DFT results

AlBNAs (R3m), at 0.5 GPa
functional: LAK
calculated electronic band gap: 0.00 eV